{"formula": "Ni2Sc2O7", "sg": "Fd-3m", "xc": "r²SCAN+U", "√⟨u²⟩ per Cartesian component for Ni at 0 K [Å]": 0.031, "√⟨u²⟩ per Cartesian component for Sc at 0 K [Å]": 0.044, "√⟨u²⟩ per Cartesian component for O at 0 K [Å]": 0.050}
{"formula": "CaCu2Sn2", "sg": "C2/m", "xc": "r²SCAN", "√⟨u²⟩ per Cartesian component for Ca at 0 K [Å]": 0.058, "√⟨u²⟩ per Cartesian component for Cu at 0 K [Å]": 0.046, "√⟨u²⟩ per Cartesian component for Sn at 0 K [Å]": 0.039}
{"formula": "Mg2TeS", "sg": "R3m", "xc": "r²SCAN+rVV10", "√⟨u²⟩ per Cartesian component for Mg at 0 K [Å]": 0.062, "√⟨u²⟩ per Cartesian component for Te at 0 K [Å]": 0.044, "√⟨u²⟩ per Cartesian component for S at 0 K [Å]": 0.056}
{"formula": "MgCd3O4", "sg": "P-43m", "xc": "r²SCAN", "√⟨u²⟩ per Cartesian component for Mg at 0 K [Å]": 0.052, "√⟨u²⟩ per Cartesian component for Cd at 0 K [Å]": 0.042, "√⟨u²⟩ per Cartesian component for O at 0 K [Å]": 0.058}
{"formula": "CaAgTeF", "sg": "P4/nmm", "xc": "r²SCAN", "√⟨u²⟩ per Cartesian component for Ag at 0 K [Å]": 0.049, "√⟨u²⟩ per Cartesian component for Ca at 0 K [Å]": 0.054, "√⟨u²⟩ per Cartesian component for Te at 0 K [Å]": 0.040, "√⟨u²⟩ per Cartesian component for F at 0 K [Å]": 0.065}
{"formula": "rhombohedral TlSbTeSe", "sg": "#160", "xc": "r²SCAN+rVV10", "√⟨u²⟩ per Cartesian component for Tl at 0 K [Å]": 0.045, "√⟨u²⟩ per Cartesian component for Sb at 0 K [Å]": 0.047, "√⟨u²⟩ per Cartesian component for Te at 0 K [Å]": 0.041, "√⟨u²⟩ per Cartesian component for Se at 0 K [Å]": 0.049}
{"formula": "orthorhombic Ag3SbS4", "sg": "#31", "xc": "r²SCAN", "√⟨u²⟩ per Cartesian component for Ag at 0 K [Å]": 0.059, "√⟨u²⟩ per Cartesian component for Sb at 0 K [Å]": 0.040, "√⟨u²⟩ per Cartesian component for S at 0 K [Å]": 0.058}
{"formula": "MgCdS2", "sg": "R-3m", "xc": "r²SCAN", "√⟨u²⟩ per Cartesian component for Mg at 0 K [Å]": 0.060, "√⟨u²⟩ per Cartesian component for Cd at 0 K [Å]": 0.042, "√⟨u²⟩ per Cartesian component for S at 0 K [Å]": 0.053}
{"formula": "D024 HfPt3", "xc": "r²SCAN", "√⟨u²⟩ per Cartesian component for Hf at 0 K [Å]": 0.029, "√⟨u²⟩ per Cartesian component for Pt at 0 K [Å]": 0.028}
{"formula": "hexagonal Gd3MgAlS7", "sg": "#173", "xc": "r²SCAN", "√⟨u²⟩ per Cartesian component for Gd at 0 K [Å]": 0.036, "√⟨u²⟩ per Cartesian component for Mg at 0 K [Å]": 0.055, "√⟨u²⟩ per Cartesian component for Al at 0 K [Å]": 0.050, "√⟨u²⟩ per Cartesian component for S at 0 K [Å]": 0.051}
{"formula": "ε-Ag3Sn", "sg": "Pmmn", "xc": "r²SCAN", "√⟨u²⟩ per Cartesian component for Ag at 0 K [Å]": 0.045, "√⟨u²⟩ per Cartesian component for Sn at 0 K [Å]": 0.041}
{"formula": "orthorhombic CaV2O5", "sg": "#59", "xc": "r²SCAN+U", "√⟨u²⟩ per Cartesian component for Ca at 0 K [Å]": 0.048, "√⟨u²⟩ per Cartesian component for V at 0 K [Å]": 0.037, "√⟨u²⟩ per Cartesian component for O at 0 K [Å]": 0.058}
{"formula": "hcp Ag", "sg": "P63/mmc", "xc": "r²SCAN", "√⟨u²⟩ per Cartesian component for Ag at 0 K [Å]": 0.041}
{"formula": "tetragonal CsRb2SiF7", "sg": "#127", "xc": "r²SCAN", "√⟨u²⟩ per Cartesian component for Cs at 0 K [Å]": 0.048, "√⟨u²⟩ per Cartesian component for Rb at 0 K [Å]": 0.052, "√⟨u²⟩ per Cartesian component for Si at 0 K [Å]": 0.047, "√⟨u²⟩ per Cartesian component for F at 0 K [Å]": 0.071}
{"formula": "orthorhombic LaAg2", "sg": "#74", "xc": "r²SCAN", "√⟨u²⟩ per Cartesian component for La at 0 K [Å]": 0.042, "√⟨u²⟩ per Cartesian component for Ag at 0 K [Å]": 0.045}
{"formula": "Tl2Mn(SO4)2·6H2O", "sg": "P21/c", "xc": "r²SCAN+U+rVV10", "√⟨u²⟩ per Cartesian component for Tl at 0 K [Å]": 0.048, "√⟨u²⟩ per Cartesian component for Mn at 0 K [Å]": 0.053, "√⟨u²⟩ per Cartesian component for H at 0 K [Å]": 0.139, "√⟨u²⟩ per Cartesian component for S at 0 K [Å]": 0.051, "√⟨u²⟩ per Cartesian component for O at 0 K [Å]": 0.076}